Computed values

trigonal Hg$_8$S$_3$Se$_3$Te$_2$ (P3m1), neutral Hg vacancy (V$_\text{Hg}$) (site 8 of 8), 48-atom cell, from the pure elements by DFT (LDA) -> formation energy 1.66 eV
monoclinic LiBO$_2$ (P2$_1$/c), neutral O vacancy (V$_\text{O}$) (3-fold site), 32-atom cell, from the pure elements by DFT-r2SCAN -> formation energy 6.30 eV
Ca2NBr (R-3m), neutral Br interstitial, under +2.25% of biaxial strain in the (0001) plane (on the ordered crystal's own axes), 28-atom cell, from the pure elements by DFT-r2SCAN (remark: doubtful: it includes the strain energy of another functional's geometry) -> formation energy 2.73 eV
TiCoNiSi6 (P3m1), neutral H interstitial, 36-atom cell, from the pure elements by DFT-r2SCAN (remark: doubtful: it includes the strain energy of another functional's geometry) -> formation energy 0.46 eV
monoclinic AlGa$_2$InO$_6$ (Cm), neutral Ga vacancy (V$_\text{Ga}$) (6-fold site), 30-atom cell, from the pure elements by PW91 (remark: doubtful: it includes the strain energy of another functional's geometry) -> formation energy 8.26 eV
trigonal ZnCdMgO$_3$ (P$\bar{3}$m1), neutral antisite Cd on the Mg sublattice (Cd$_\text{Mg}$), 48-atom cell, from the pure elements by SevenNet-l3i5 (machine-learned potential) -> formation energy 3.72 eV
HfZrO4 (Cmmm), neutral O vacancy (next to 1 Hf and 2 Zr), 24-atom cell, from the pure elements by DFT-PBE -> formation energy 6.84 eV
rhombohedral Ga$_2$In$_2$Se$_3$Te (R3m), neutral antisite Te on the Se sublattice (Te$_\text{Se}$) (site 3 of 3), 32-atom cell, from the pure elements by PBE+D3(BJ) -> formation energy 0.38 eV
monoclinic ZrHfS$_2$Te$_2$ (Pm), neutral H interstitial (H$_\text{i}$), 24-atom cell, from the pure elements by r²SCAN+D3(BJ) -> formation energy 0.99 eV
Sn2S2TeSe (P3m1), neutral Se vacancy (site 2 of 2), 36-atom cell, from the pure elements by PBE+D3(BJ) -> formation energy 1.32 eV
monoclinic Mg$_4$Na$_4$Sb$_3$P (Cm), neutral antisite Sb on the P sublattice (Sb$_\text{P}$), 48-atom cell, from the pure elements by DFT-PBEsol -> formation energy 0.05 eV
monoclinic TiZrHf$_2$O$_8$ (Pm), neutral O vacancy (V$_\text{O}$) (next to 2 Hf and 1 Zr), 24-atom cell, from the pure elements by SevenNet-l3i5 (machine-learned potential) -> formation energy 5.72 eV
InGaO3 (R-3), neutral O interstitial, 40-atom cell, from the pure elements by MACE-MPA-0 (machine-learned potential) -> formation energy 2.04 eV
cubic AgMoRb$_2$Cl$_6$ (Fm$\bar{3}$m), neutral antisite Mo on the Cl sublattice (Mo$_\text{Cl}$), 30-atom cell, from the pure elements by DFT-PBEsol (remark: doubtful) -> formation energy 6.58 eV
orthorhombic Hf$_4$CN$_2$ (Cmme), neutral N vacancy (V$_\text{N}$) (site 2 of 2), 28-atom cell, from the pure elements by DFT-r2SCAN (remark: doubtful: it includes the strain energy of another functional's geometry) -> formation energy 3.58 eV
orthorhombic Al$_3$AsSb$_2$ (Imm2), neutral Sb vacancy (V$_\text{Sb}$), 30-atom cell, from the pure elements by MACE-MPA-0+D3(BJ) (machine-learned potential) -> formation energy 2.73 eV
half-Heusler ZrCoSb (F-43m), neutral H interstitial, 24-atom cell, from the pure elements by DFT-PBE (remark: doubtful: it includes the strain energy of another functional's geometry) -> formation energy 1.27 eV
tetragonal IrTiO$_4$ (P$\bar{4}$2$_1$m), neutral Ir vacancy (V$_\text{Ir}$), 24-atom cell, from the pure elements by DFT-PBEsol -> formation energy 3.57 eV
orthorhombic TiHfGe$_2$O$_8$ (Immm), neutral O vacancy (V$_\text{O}$) (next to 2 Ge and 1 Ti), 36-atom cell, from the pure elements by DFT-PBEsol -> formation energy 4.45 eV
C15 Ru$_2$La, neutral La vacancy (V$_\text{La}$), 24-atom cell, Ru-rich by PET-OMat-S (machine-learned potential) -> formation energy 3.09 eV
monoclinic Pd$_2$PtTiSi$_4$ (Pm), neutral antisite Si on the Pd sublattice (Si$_\text{Pd}$) (11-fold site), 32-atom cell, from the pure elements by MS2 (remark: doubtful: it includes the strain energy of another functional's geometry) -> formation energy 1.57 eV
monoclinic BiSb$_3$Te$_6$ (Cm), neutral Sb vacancy (V$_\text{Sb}$) (site 1 of 3), 30-atom cell, from the pure elements by DFT (LDA) (remark: doubtful: it includes the strain energy of another functional's geometry) -> formation energy 1.92 eV
epsilon-FeSi-type NiSi, neutral Si vacancy (V$_\text{Si}$), 32-atom cell, Ni-rich by SevenNet-l3i5 (machine-learned potential) -> formation energy -1.41 eV
trigonal ordered Ga$_{0.5}$Al$_{0.5}$N (P3m1), neutral native Ga interstitial (Ga$_\text{i}$), 32-atom cell, from the pure elements by SevenNet-0 (machine-learned potential) -> formation energy 7.51 eV